- WMoO<sub>6</sub> (P2<sub>1</sub>/m, No. 11): r2SCAN+rVV10 CBM effective mass 0.52 m0
- Cu<sub>4</sub>BiAs (P4mm, No. 99): PBEsol N(E) within ~0.2 eV of E<sub>F</sub> 0.331 states/eV per atom
- Ge<sub>3</sub>SiO<sub>8</sub> (C2/m, No. 12), +2% [001] uniaxial strain, lateral dimensions fixed: WC theoretical bandgap 2.11 eV
- ZrV<sub>3</sub>O<sub>8</sub> (C2/m, No. 12), uniaxial strain ∥ [010]: -2%: PBEsol total magnetic moment per atom 0.25 μB/atom